crystal, space group, functional, result
BaAl2TeO6, C2/c, r2SCAN shifted to the HSE06 gap, photon energy hν at the 1 per micron onset of direct absorption 4.68 eV; calculated absorption threshold measured from the band-gap energy 0.02 eV; photon energy hν at the 10 per micron onset of direct absorption 4.95 eV; direct contribution to the absorption coefficient at 589 nm 0.00 per μm; η_max of an ideal 0.5 μm thick solar cell (direct transitions only) 0.0 %
orthorhombic YBr₂F, #71, r2SCAN+rVV10, in-plane electron effective mass 0.68 m₀; density-of-states mass of conduction electrons 1.0 m₀; conduction band effective density of states Nc at 300 K 2.7e+19 cm⁻³; energy separation between the two lowest conduction bands 1.50 eV; mh 2.3 m₀; in-plane effective mass of holes 2.0 m₀
tetragonal CaMg₃₀HfO₃₂, #123, r2SCAN, magnitude of the Hf spin magnetic moment with spin-orbit coupling 0.43 μ_B
tetragonal TiGeTe, #129, r2SCAN+rVV10, average Ti Bader charge 1.40 e; average Ge Bader charge -0.56 e; average Te Bader charge -0.85 e